Simulation summary

α-cristobalite SiO2(101) surface with 4.9 single silanol groups per nm², band of the rock of CH3 bonded to Si (the 3rd highest in wavenumber of 3 such; one mode per cell) at the reacting site before the step O-SiMe3* + Al2Me6 → O-Al2Me5* + SiMe4 (earlier: SiMe3(NMe2) binds at O-H and loses NMe2 as HNMe2), simulation cell of 1.6 nm² by rev-vdW-DF2 (remark: such values missed their lab check in r2SCAN+rVV10) -> harmonic frequency 658 cm⁻¹
low-density amorphous InGaZnO4 (5.53 g/cm³), O atom (bonded to 2 In, 1 Ga and 1 Zn; 3.81 Å from the defect) at an O vacancy with one H 3.2 Å away (charge -1; as H on metal; the missing O was bonded to 3 In and 1 Ga; the metals nearest to the vacant site are Zn at 1.4 Å, In at 1.8 Å, In at 2.3 Å, Ga at 3.0 Å and Ga at 3.5 Å) by LAK on r²SCAN geometries (remark: such values missed their lab check; a learned potential made the glass; metals trap two of the electrons, and in HSE06 such forms are almost never as stable as charge +1; includes a lasting rearrangement of the glass) -> ¹⁷O QCC (C_Q) -1.78 MHz
Si-N bond-breaking reaction in wet etching of silicon nitride (modeled as a SiH(OH)2-NHSiH3 cluster) by aqueous HF2⁻ with NH4⁺, 3 extra explicit H2O, [preassociated etchant] = 1 M, associative alternative to the lowest-energy path found by ωB97M-V/C-PCM//B3LYP-D4 (remark: this method missed its lab check; ωB97M-V's Si-N barriers are far below those from measured etch rates) -> ΔG‡(25 °C, largest rise from reactants or any earlier minimum) 61.8 kJ/mol
Ir(111) (clean surface), ordered monolayer of the amine C4H11N (R-NH2 → RNH2*, R = butyl), 5.24 × 10¹⁴ molecules/cm², 1 per cell by rev-vdW-DF2 (remark: this kind of calculation missed its lab check) -> molecular layer thickness, taken as the vertical distance from the uncoated surface's top atom to the layer's top atom, H not counted 7.0 angstrom
gas-phase proton-transfer reaction Ti(OH)2I2 + H2O → Ti(OH)3I + HI by ωB97X-D3(BJ) -> reaction entropy change ΔS at 298 K and a pressure of 1 bar 4.8 J/(mol K), ΔZPE of reaction -10.0 kJ/mol
scission of surface-bound W(CH3)(CH) into surface-bound W(CH3) and CH on W(110) by RPBE//rev-vdW-DF2 (remark: this method puts whole depositions too far uphill) -> reaction energy at infinite separation of the adsorbed species -0.18 eV
monoclinic HfO2, W_{Hf}-V_{O}, charge +1, spin 1/2, on the O site with 4 Hf at a mean 2.20 Å, about C1 symmetry, nucleus: Hf with 6 O at 2.03 to 2.25 Å, 3.38 Å from the atom with the most spin by PBEsol on HSE06 geometries (remark: hardly checked against measurements for such a metal; the isotropic part lacks core polarization) -> Hf-177 isotropic HFCC -5.73 MHz, axial part (A∥ − A_iso)/2 of the ¹⁷⁷Hf hyperfine tensor -0.84 MHz
0.25 ML O(hcp)/Ru(0001)-(2×2), Cl atom (bonded to S; one of 2 alike) of intact adsorbed SOCl2, adsorption density 0.99 nm⁻² by r²SCAN+rVV10 (remark: at best metastable, as a reacted form is lower) -> r(Cl-S) 2.10 angstrom, z − z(top heavy atom of the adsorbate-free surface) 3.2 angstrom
bare (-111) surface of monoclinic ZrO2, Cl atom (bonded to Si; Cl-Si 2.04 Å; one of 2 alike) of intact adsorbed Si2Cl6, adsorption density 0.75 nm⁻² by r²SCAN ΔSCF on r²SCAN+rVV10 geometries (remark: its lab check passed, but had no case like this; at best metastable, as a reacted form is lower) -> BE(Cl 2p3/2) relative to E_vac of the surface prior to adsorption (single-line experimental calibration) 204.80 eV
gas-phase proton-transfer reaction SiH2(OCH3)2 + H2 → SiH3OCH3 + CH3OH by ωB97X-D3(BJ) -> activation entropy at 298 K and 1 bar relative to the separated reactants on the singlet surface -123.7 J/(mol K), ZPVE term in the enthalpy barrier for the singlet channel with respect to infinitely separated reactants 12.1 kJ/mol
amorphous indium-gallium oxide (1:5 In:Ga), H atom (neighbours Ga at 1.58 Å (which has 4 O), Ga at 1.93 Å (4 O); nearest O at 2.26 and 2.34 Å) at interstitial H (charge -1; as H on metal; nearest metals Ga at 1.6 Å, Ga at 1.9 Å, Ga at 2.6 Å, Ga at 2.9 Å and Ga at 3.0 Å) by LAK on r²SCAN geometries (remark: such values missed their lab check, which had only other elements; a learned potential made the glass; usually not the lowest form at this charge) -> ²H quadrupole coupling constant C_Q 0.071 MHz, quadrupolar asymmetry 0.50
subsurface interstitial F under the stepped Rh(211) surface, 1.4 F atoms/nm², most stable site 2.15 to 4.3 Å deep by rev-vdW-DF2 (remark: metastable, as a structure with a displaced host atom lies lower) -> height of the fluorine atom over the uppermost atoms of the pristine surface -2.95 angstrom, r(F–nearest Rh) 1.98 angstrom, AIM atomic charge q_F -0.62 e